Computed values

compound & space group & case & method & remark & result \\
\hline
Os2Al3 & I4/mmm & free-standing 3.09 nm thick (101) film, 51 atomic layers, both faces Al-terminated and cut 0.59 Å above the next Al layer & RPBE on rescaled r2SCAN geometries & functionals differ widely on its moments & largest atomic magnetic moment 0.19 μB; lowest atomic magnetic moment (negative if opposed to the largest) 0.00 μB; net sum of the atomic magnetic moments (per 51-atom cell) 0.48 μB \\
TiAl & #123 & free-standing (111) nanofilm (thickness 1.39 nm), indices of the four-atom cell, 6 atomic layers & PBEsol on rescaled r2SCAN geometries & a lower magnetic state may have been missed & largest atomic magnetic moment 0.59 μB; lowest atomic magnetic moment (negative if opposed to the largest) -0.02 μB; net sum of the atomic magnetic moments (per 12-atom cell) 1.40 μB \\
Ru & P63/mmc & cleavage through a sheet of V on Ru sites in the (0001) plane, 3.95 V per nm² or 1 per 4 primitive cells of the plane, neutral cell, cut between atomic planes 2.13 Å apart & r2SCAN & r2SCAN probably overstates the clean faces' magnetism & largest atomic magnetic moment (at a rigid opening of 1.4 Å) 0.99 μB; largest atomic magnetic moment (at a rigid opening of 2.2 Å) 1.14 μB; largest atomic magnetic moment (rigidly separated, far apart) 1.19 μB \\
AlN & #186 & cleavage along a (10-10) plane doped with C at Al sites, wurtzite structure, 1.62 C per nm² or 1 per 4 primitive cells of the plane, neutral cell, cut between atomic planes 1.79 Å apart, with Al and N outermost on both sides & r2SCAN & - & largest atomic magnetic moment (at a rigid opening of 0.25 Å) 0.52 μB; largest atomic magnetic moment (at a rigid opening of 0.41 Å) 0.54 μB; largest atomic magnetic moment (at a rigid opening of 0.45 Å) 0.54 μB; largest atomic magnetic moment (at a rigid opening of 0.65 Å) 0.45 μB; largest atomic magnetic moment (at a rigid opening of 0.9 Å) 0.40 μB; largest atomic magnetic moment (at a rigid opening of 1.4 Å) 0.40 μB \\